First-principles data

Zr3NbN3(010) slab in Cmcm, no. 63, 9.0 Å thin film by PBEsol -> work function Φ 2.72 eV